Simulation summary

Task: estimate the HSEsol result for Ba2Cu2Cr2TeS5 in Pm.
Answer: largest on-site spin moment 3.079 μB

Q: What does DFT (r2SCAN) give for MnRh2Pt6 in C2/m, #12 (with the lattice vectors of MnRh2Ni6)?
A: The net spin moment is 0.4 μB/atom.

Task: estimate the DFT (PBEsol) result for Zn5HgS6 in P1, #1.
Answer: average electron effective mass 0.13 m_0

Q: What does DFT (r2SCAN) give for YSc2Al2N5 in R3m?
A: The calculated E_g is 0.7 eV.

Task: estimate the hybrid DFT (HSE06) result for niobia in Pmma, #51.
Answer: calculated E_g 2.7 eV
As measured, Nb2O5 (phase not stated) has a band gap of 3.4 eV (approximate).

Q: What does hybrid DFT (HSE06) give for AlB3As4 in R3m, #160 (ε_[1-100] = +2%, uniaxial)?
A: The a-axis length is 3.561 Å, the unit-cell parameter c is 35.18 Å, the calculated density is 4.684 g/cm³, the average nearest-neighbor distance ⟨d_NN⟩ is 2.109 Å, the shortest As–neighbor distance in the first coordination shell is 2.069 Å and the largest As–ligand distance in the first coordination shell is 2.314 Å.

Q: What does DFT (r2SCAN) give for CoAg2Cu2Al5 in Cm, #8?
A: The a-axis length is 12.35 Å, the b-axis lattice constant is 4.122 Å, the unit-cell parameter c is 6.935 Å, the calculated density is 6.004 g/cm³, the average nearest-neighbor distance ⟨d_NN⟩ is 2.475 Å and the β (conventional cell) is 122.8 °.

Task: estimate the vdW-DF-cx result for TiPt8 in I4/mmm, #139.
Answer: N(E) within ~0.2 eV of E_F 0.927 states/eV per atom

Task: estimate the DFT (r2SCAN) result for Co4Al3Si in P4/mmm, #123 (pressurized to 10 GPa).
Answer: mean atomic volume 11 Å^3/atom

Q: What does DFT (PBEsol) give for NbW8 in I4/mmm, #139 (under biaxial strain of +1.5% in the (001) plane)?
A: The calculated E_g is 0.0 eV.

Task: estimate the hybrid DFT (HSE06) result for Cu4SiGeTe6 in Cm, #8.
Answer: N(E) within ~0.4 eV of E_F 0.086 states/eV per atom

Q: What does PET-OMat-S (machine-learned potential) give for TiNiAl2 in P4/mmm?
A: The mean atomic volume is 14 Å^3/atom.